Computed values

| crystal | symmetry | system | theory | remark | result |
|---|---|---|---|---|---|
| triclinic Cd₂Ga₂Sn₃ | P1̄, No. 2 | P-1 order with 50% unlike pairs | hybrid DFT (HSE06) | - | computed E_gap 0.0 eV |
| Pb5CdSe3Te3 | P3m1 | - | MACE-MPA-0 (machine-learned potential) | - | compression modulus 43 GPa |
| tetragonal Ag₂Pd₂SbAs | P4mm, No. 99 | - | HISS | - | density of states within about 0.2 eV of the Fermi energy 0.333 states/eV per atom |
| orthorhombic Ge₅Si₄C | Imm2, No. 44 | -3% biaxial strain in the (001) plane | DFT (r2SCAN) | - | density of states within about 0.2 eV of the Fermi energy 0.053 states/eV per atom; strain energy 21.06 meV atom⁻¹; mean in-plane stress (negative in compression) -6.002 GPa |
| Ge3Si3N8 | C2 | - | hybrid DFT (HSE06) | - | computed direct gap Eg,dir 4.813 eV |
| Hf5Zr3N8 | P2/m | -0.75% biaxial strain in the (001) plane | DFT (r2SCAN) | - | computed E_gap 0.0 eV |
| rock-salt cobalt(II) oxide | Fm3̄m, No. 225 | +1.6% biaxial strain in the (110) plane | PET-OMat-S (machine-learned potential) | not the ground state | strain energy 4.122 meV atom⁻¹; mean in-plane stress (negative in compression) 4.073 GPa |
| cubic HfRhAgSn | F4̄3m, No. 216 | - | MACE-MPA-0 (machine-learned potential) | - | volume per atom 18 Å3/atom |
| trigonal AuAgPd₆In₄ | P3m1, No. 156 | - | mBEEF | - | ΔEf -0.4 eV per atom |
| tetragonal TiMn₂Fe₅ | I4/mmm, No. 139 | -1.5% biaxial strain in the (001) plane | DFT-PBEsol | doubtful: it relaxed to a cell whose proportions differ from the given one's by over 8% | magnetic moment 0.6 μ_B/atom |
| Hg3S2Te | Cm | - | mBEEF | doubtful: it includes the strain energy of another functional's geometry | energy relative to the ordered Imm2 structure 0.014 meV atom⁻¹ |
| monoclinic BiTeS | C2/m, No. 12 | -2% biaxial strain in the (001) plane | DFT-PBEsol | - | maximum first-shell bond length around sulfur 2.961 angstrom; perpendicular strain ε⊥ along the (001) normal 0.262 % |